Calculated properties

tetragonal (P4mm) PbTiO3(001) sandwiched between short-circuited Cr(001) electrodes, 16 cation planes thick, ending in TiO2 below and PbO above, bcc Cr strained to fit the film, abrupt single-domain model, polarized toward the top interface, planes counted from the interface that the polarization points away from
functional: r2SCAN+rVV10
remark: not checked against measurements
Bader charge averaged over the cations in cation plane 1: 2.16 e
Bader charge averaged over the cations in cation plane 2: 1.43 e
Bader charge averaged over the cations in cation plane 3: 2.29 e
Bader charge averaged over the cations in cation plane 4: 1.43 e
Bader charge averaged over the cations in cation plane 5: 2.29 e
Bader charge averaged over the cations in cation plane 6: 1.43 e

short-circuited W(110)/HfO2(001)/W(110) capacitor with a polar Pca2_1 film, 8 cation planes thick, bcc W strained to fit the film, abrupt single-domain model, polarization counted from cubic fluorite, with 1/2 O added and 1/2 H added for each outermost cation at its top interface, polarized toward the top interface, planes counted from the interface that the polarization points away from
functional: r2SCAN+rVV10
remark: not checked against measurements
Bader charge averaged over the cations in cation plane 1: 2.44 e
Bader charge averaged over the cations in cation plane 2: 2.65 e
Bader charge averaged over the cations in cation plane 3: 2.65 e
Bader charge averaged over the cations in cation plane 4: 2.66 e
Bader charge averaged over the cations in cation plane 5: 2.66 e
Bader charge averaged over the cations in cation plane 6: 2.66 e

a shorted capacitor of polar (Pca21) Hf0.5Zr0.5O2 (001) between TaC(110) electrodes, 8 cation planes thick, ordered alloy, rock-salt TaC strained to fit the film, abrupt single-domain model, polarization counted from cubic fluorite, planes counted from the interface that the polarization points away from
functional: r2SCAN+rVV10
remark: not checked against measurements
Bader charge averaged over the cations in cation plane 1: 2.56 e
Bader charge averaged over the cations in cation plane 2: 2.66 e
Bader charge averaged over the cations in cation plane 3: 2.67 e
Bader charge averaged over the cations in cation plane 4: 2.67 e
Bader charge averaged over the cations in cation plane 5: 2.67 e
Bader charge averaged over the cations in cation plane 6: 2.66 e

monoclinic P21/c HfO2 (001) film sandwiched between short-circuited Ru(0001) electrodes, 8 cation planes thick, clamped to the polar phase's lattice, twofold axis a along the polar phase's long axis, hcp Ru strained to fit the film, abrupt single-domain model, planes counted from an interface, mean of both sides
functional: r2SCAN+rVV10
remark: not checked against measurements; the electrode is strained by up to 6.4%
Bader charge averaged over the cations in cation plane 1: 2.48 e
Bader charge averaged over the cations in cation plane 2: 2.64 e
Bader charge averaged over the cations in cation plane 3: 2.64 e
Bader charge averaged over the cations in cation plane 4: 2.64 e

short-circuited capacitor of tetragonal P4mm PbZr0.5Ti0.5O3(001) with O-terminated RuO2(101) electrodes, 11 cation planes thick, ending in (Zr,Ti)O2, ordered alloy, rutile RuO2 strained to fit the film, abrupt single-domain model, planes counted from the interface that the polarization points away from
functional: r2SCAN+rVV10
remark: not checked against measurements; the electrode is strained by up to 5.5%; an electrode reconstructed
Bader charge averaged over the cations in cation plane 1: 2.43 e
Bader charge averaged over the cations in cation plane 2: 1.40 e
Bader charge averaged over the cations in cation plane 3: 2.46 e
Bader charge averaged over the cations in cation plane 4: 1.41 e
Bader charge averaged over the cations in cation plane 5: 2.47 e
Bader charge averaged over the cations in cation plane 6: 1.41 e

zero-bias junction of w-Al0.67Sc0.33N(0001) with Ti-terminated TiN(111) on both sides, 8 cation planes thick, ordered alloy with zigzag chains of the rarer cation, rock-salt TiN strained to fit the film, abrupt single-domain model, with Ru in place of the metal of the electrode's first plane at its top interface, polarized away from the top interface, planes counted from the interface that the polarization points away from
functional: r2SCAN+rVV10
remark: not checked against measurements; the electrode is strained by up to 5.6%; an electrode reconstructed
Bader charge averaged over the cations in cation plane 1: 2.22 e
Bader charge averaged over the cations in cation plane 2: 2.23 e
Bader charge averaged over the cations in cation plane 3: 2.23 e
Bader charge averaged over the cations in cation plane 4: 2.23 e
Bader charge averaged over the cations in cation plane 5: 2.23 e
Bader charge averaged over the cations in cation plane 6: 2.23 e

short-circuited W(110)/Hf0.5Zr0.5O2(001)/W(110) capacitor with a polar Pca2_1 film, thickness 8 cation planes, ordered alloy, bcc W electrodes strained onto the film, abrupt single-domain, P with respect to cubic fluorite, polarized bottom→top, an extra O atom sitting between cation planes 1 and 2 counted from the bottom, one per 79 Å², no net cell charge, planes counted from the interface the polarization points away from
functional: r2SCAN+rVV10
remark: not checked against measurements
Bader charge averaged over the cations in cation plane 1: 2.49 e
Bader charge averaged over the cations in cation plane 2: 2.66 e
Bader charge averaged over the cations in cation plane 3: 2.67 e
Bader charge averaged over the cations in cation plane 4: 2.67 e
Bader charge averaged over the cations in cation plane 5: 2.67 e
Bader charge averaged over the cations in cation plane 6: 2.67 e

a shorted capacitor of wurtzite Zn0.67Mg0.33O (0001) between Al-ended CoAl(001) electrodes, 8 cation planes thick, ordered alloy with zigzag chains of the rarer cation, CsCl-type CoAl strained to fit the film, single domain, planes counted from the interface that the polarization points away from
functional: r2SCAN+rVV10
remark: not checked against measurements; an interface reacted
Bader charge averaged over the cations in cation plane 1: 1.29 e
Bader charge averaged over the cations in cation plane 2: 1.40 e
Bader charge averaged over the cations in cation plane 3: 1.40 e
Bader charge averaged over the cations in cation plane 4: 1.40 e
Bader charge averaged over the cations in cation plane 5: 1.40 e
Bader charge averaged over the cations in cation plane 6: 1.40 e

RuAl(110)/Pca2_1-Hf0.5Zr0.5O2(001)/RuAl(110) heterostructure under short-circuit boundary conditions, 8 cation planes thick, ordered alloy, CsCl-type RuAl strained to fit the film, abrupt single-domain model, polarization counted from cubic fluorite, with 1 O removed for each outermost cation at its top interface, polarized away from the top interface, planes counted from the interface that the polarization points away from
functional: r2SCAN+rVV10
remark: not checked against measurements
Bader charge averaged over the cations in cation plane 1: 2.22 e
Bader charge averaged over the cations in cation plane 2: 2.66 e
Bader charge averaged over the cations in cation plane 3: 2.67 e
Bader charge averaged over the cations in cation plane 4: 2.67 e
Bader charge averaged over the cations in cation plane 5: 2.67 e
Bader charge averaged over the cations in cation plane 6: 2.67 e

TiN/o-Hf0.5Zr0.5O2/TiN stack in short circuit ((001)-oriented Pca2_1 film, Ti-terminated (111) electrodes), 8 cation planes thick, ordered alloy, rock-salt TiN strained to fit the film, abrupt single-domain model, polarization counted from cubic fluorite, with 1/2 O removed and 1/2 F added for each outermost cation at its top interface, polarized toward the top interface, planes counted from the interface that the polarization points away from
functional: r2SCAN+rVV10
remark: not checked against measurements
Bader charge averaged over the cations in cation plane 1: 2.20 e
Bader charge averaged over the cations in cation plane 2: 2.67 e
Bader charge averaged over the cations in cation plane 3: 2.67 e
Bader charge averaged over the cations in cation plane 4: 2.67 e
Bader charge averaged over the cations in cation plane 5: 2.67 e
Bader charge averaged over the cations in cation plane 6: 2.67 e

NbN/o-Hf0.5Zr0.5O2/NbN stack in short circuit ((001)-oriented Pca2_1 film, Nb-terminated (111) electrodes), 8 cation planes thick, ordered alloy, rock-salt NbN strained to fit the film, abrupt single-domain model, polarization counted from cubic fluorite, polarized from bottom to top, with one O moved from the film's outermost layer into the electrode at the bottom interface, one per 79 Å², neutral cell, planes counted from the interface that the polarization points away from
functional: r2SCAN+rVV10
remark: not checked against measurements; an electrode reconstructed; the defect may be spread over several sites
Bader charge averaged over the cations in cation plane 1: 2.32 e
Bader charge averaged over the cations in cation plane 2: 2.67 e
Bader charge averaged over the cations in cation plane 3: 2.67 e
Bader charge averaged over the cations in cation plane 4: 2.67 e
Bader charge averaged over the cations in cation plane 5: 2.67 e
Bader charge averaged over the cations in cation plane 6: 2.66 e

a shorted capacitor of wurtzite AlN (0001) between O-ended RuO2(101) electrodes, 8 cation planes thick, rutile RuO2 strained to fit the film, single domain, polarized from bottom to top, with one N moved from the film's outermost layer into the electrode at the bottom interface, one per 50 Å², neutral cell, planes counted from the interface that the polarization points away from
functional: r2SCAN+rVV10
remark: not checked against measurements; an electrode reconstructed; the vacancy moved or changed its form; the defect may be spread over several sites
Bader charge averaged over the cations in cation plane 1: 2.43 e
Bader charge averaged over the cations in cation plane 2: 2.40 e
Bader charge averaged over the cations in cation plane 3: 2.40 e
Bader charge averaged over the cations in cation plane 4: 2.40 e
Bader charge averaged over the cations in cation plane 5: 2.40 e
Bader charge averaged over the cations in cation plane 6: 2.40 e

shorted capacitor of polar (Pca21) Hf0.5Zr0.5O2 (001) on Ti-ended TiN(111) and under Ta-ended TaN(111), 8 cation planes thick, ordered alloy, rock-salt TiN and rock-salt TaN strained to fit the film, abrupt single-domain model, polarization counted from cubic fluorite, polarized toward the top interface, planes counted from the interface that the polarization points away from
functional: r2SCAN+rVV10
remark: not checked against measurements
Bader charge averaged over the cations in cation plane 1: 2.23 e
Bader charge averaged over the cations in cation plane 2: 2.66 e
Bader charge averaged over the cations in cation plane 3: 2.67 e
Bader charge averaged over the cations in cation plane 4: 2.67 e
Bader charge averaged over the cations in cation plane 5: 2.67 e
Bader charge averaged over the cations in cation plane 6: 2.67 e

zero-bias junction of w-Zn0.67Mg0.33O(0001) with N-terminated ZrN(111) on both sides, 8 cation layers, cation-ordered alloy with the minority species in zigzag chains, rocksalt-structured ZrN strained into lattice match with the film, sharp-interface monodomain model, layers indexed from the interface at the tail of P
functional: r2SCAN+rVV10
remark: not checked against measurements; an electrode reconstructed
Bader charge averaged over the cations in cation plane 1: 1.39 e
Bader charge averaged over the cations in cation plane 2: 1.40 e
Bader charge averaged over the cations in cation plane 3: 1.41 e
Bader charge averaged over the cations in cation plane 4: 1.41 e
Bader charge averaged over the cations in cation plane 5: 1.41 e
Bader charge averaged over the cations in cation plane 6: 1.41 e

shorted Hf0.5Zr0.5O2-based FeCAP (Pca21 phase, (111) orientation) with Rh(111) electrodes, 6 cation planes thick, ordered alloy, fcc Rh strained to fit the film, abrupt single-domain model, polarization counted from cubic fluorite, with 1/2 F added for each outermost cation at its top interface, polarized toward the top interface, planes counted from the interface that the polarization points away from
functional: r2SCAN+rVV10
remark: not checked against measurements; the film became distorted at an interface
Bader charge averaged over the cations in cation plane 1: 2.59 e
Bader charge averaged over the cations in cation plane 2: 2.67 e
Bader charge averaged over the cations in cation plane 3: 2.67 e
Bader charge averaged over the cations in cation plane 4: 2.67 e
Bader charge averaged over the cations in cation plane 5: 2.67 e
Bader charge averaged over the cations in cation plane 6: 2.62 e

short-circuited Mo(110)/HfO2(001)/Mo(110) capacitor with a polar Pca2_1 film, 10-cation-plane film, bcc Mo lattice-matched to the film, atomically abrupt single-domain model, cubic fluorite (Fm-3m) reference for P, planes indexed from the interface P is directed away from
functional: r2SCAN+rVV10
remark: not checked against measurements
Bader charge averaged over the cations in cation plane 1: 2.45 e
Bader charge averaged over the cations in cation plane 2: 2.66 e
Bader charge averaged over the cations in cation plane 3: 2.66 e
Bader charge averaged over the cations in cation plane 4: 2.66 e
Bader charge averaged over the cations in cation plane 5: 2.66 e
Bader charge averaged over the cations in cation plane 6: 2.66 e

a shorted capacitor of polar (Pca21) Hf0.5Zr0.5O2 (111) between Ir(111) electrodes, 6 cation planes thick, ordered alloy, fcc Ir strained to fit the film, abrupt single-domain model, polarization counted from cubic fluorite, with 1/2 H added for each outermost cation at its top interface, polarized away from the top interface, planes counted from the interface that the polarization points away from
functional: r2SCAN+rVV10
remark: not checked against measurements
Bader charge averaged over the cations in cation plane 1: 2.62 e
Bader charge averaged over the cations in cation plane 2: 2.67 e
Bader charge averaged over the cations in cation plane 3: 2.67 e
Bader charge averaged over the cations in cation plane 4: 2.67 e
Bader charge averaged over the cations in cation plane 5: 2.67 e
Bader charge averaged over the cations in cation plane 6: 2.55 e

shorted Ga0.67Sc0.33N thin-film capacitor (wurtzite structure, (0001) orientation) with TiB2(0001) electrodes terminated by boron, 8 cation planes thick, ordered alloy with zigzag chains of the rarer cation, AlB2-type TiB2 strained to fit the film, single domain, planes counted from the interface that the polarization points away from
functional: r2SCAN+rVV10
remark: not checked against measurements; the electrode is strained by up to 5.3%; an electrode reconstructed; an interface reacted
Bader charge averaged over the cations in cation plane 1: 1.30 e
Bader charge averaged over the cations in cation plane 2: 1.70 e
Bader charge averaged over the cations in cation plane 3: 1.69 e
Bader charge averaged over the cations in cation plane 4: 1.69 e
Bader charge averaged over the cations in cation plane 5: 1.69 e
Bader charge averaged over the cations in cation plane 6: 1.69 e

short-circuited Ru(0001)/ZrO2(111)/Ru(0001) capacitor with a polar Pca2_1 film, 6 cation planes thick, hcp Ru strained to fit the film, abrupt single-domain model, polarization counted from cubic fluorite, with 1/2 O removed and 1/2 F added for each outermost cation at its top interface, polarized toward the top interface, planes counted from the interface that the polarization points away from
functional: r2SCAN+rVV10
remark: not checked against measurements
Bader charge averaged over the cations in cation plane 1: 2.58 e
Bader charge averaged over the cations in cation plane 2: 2.68 e
Bader charge averaged over the cations in cation plane 3: 2.68 e
Bader charge averaged over the cations in cation plane 4: 2.68 e
Bader charge averaged over the cations in cation plane 5: 2.68 e
Bader charge averaged over the cations in cation plane 6: 2.45 e

a shorted capacitor of polar (Pca21) HfO2 (001) between IrAl(110) electrodes, 8 cation planes thick, CsCl-type IrAl strained to fit the film, abrupt single-domain model, polarization counted from cubic fluorite, polarized from bottom to top, with one O moved from the film's outermost layer into the electrode at the top interface, one per 79 Å², neutral cell, planes counted from the interface that the polarization points away from
functional: r2SCAN+rVV10
remark: not checked against measurements
Bader charge averaged over the cations in cation plane 1: 2.52 e
Bader charge averaged over the cations in cation plane 2: 2.65 e
Bader charge averaged over the cations in cation plane 3: 2.65 e
Bader charge averaged over the cations in cation plane 4: 2.66 e
Bader charge averaged over the cations in cation plane 5: 2.66 e
Bader charge averaged over the cations in cation plane 6: 2.66 e

ZrN/o-ZrO2/ZrN stack in short circuit ((001)-oriented Pca2_1 film, N-terminated (111) electrodes), 8 cation planes thick, rock-salt ZrN strained to fit the film, single domain, polarization counted from cubic fluorite, planes counted from the interface that the polarization points away from
functional: r2SCAN+rVV10
remark: not checked against measurements; the electrode is strained by up to 6.2%; an electrode reconstructed; an interface reacted
Bader charge averaged over the cations in cation plane 1: 2.61 e
Bader charge averaged over the cations in cation plane 2: 2.68 e
Bader charge averaged over the cations in cation plane 3: 2.68 e
Bader charge averaged over the cations in cation plane 4: 2.68 e
Bader charge averaged over the cations in cation plane 5: 2.68 e
Bader charge averaged over the cations in cation plane 6: 2.68 e

RuO2/o-ZrO2/RuO2 stack in short circuit ((001)-oriented Pca2_1 film, O-terminated (100) electrodes), 8 cation planes thick, rutile RuO2 strained to fit the film, abrupt single-domain model, polarization counted from cubic fluorite, polarized from bottom to top, with one O moved from the film's outermost layer into the electrode at the top interface, one per 80 Å², neutral cell, planes counted from the interface that the polarization points away from
functional: r2SCAN+rVV10
remark: not checked against measurements; an electrode reconstructed; the film's middle turned into the tetragonal phase
Bader charge averaged over the cations in cation plane 1: 2.66 e
Bader charge averaged over the cations in cation plane 2: 2.68 e
Bader charge averaged over the cations in cation plane 3: 2.68 e
Bader charge averaged over the cations in cation plane 4: 2.68 e
Bader charge averaged over the cations in cation plane 5: 2.68 e
Bader charge averaged over the cations in cation plane 6: 2.68 e